We ran optB88-vdW//r2SCAN+rVV10 on the reaction HfCp2Me2 → HfC11H13* + CH3* (HfCp2Me2 = bis(cyclopentadienyl)dimethylhafnium) on clean Cu(111) (0.88 nm² cell) (remark: not checked against measurements) and found that its ΔE, separated reactants → adsorbed products is -0.57 eV.